Computed values

With DFT (PBE), we obtain for TiSiO4 (P63mc) a theoretical band gap of 4.10 eV.
With PBE+SOC, we obtain for HfZrW2Mo2 (Imm2) (+2.25% biaxial strain in the (001) plane) a theoretical band gap of 0.00 eV.
Calculations on orthorhombic Ru7Co (Pmmm, no. 47) (under biaxial strain of +2.4% in the (001) plane) with DFT (PBE) yield a theoretical band gap of 0.00 eV.
Calculations on rhombohedral GaAlS3 (R-3, no. 148) with HSE06@PBE yield a theoretical band gap of 2.31 eV.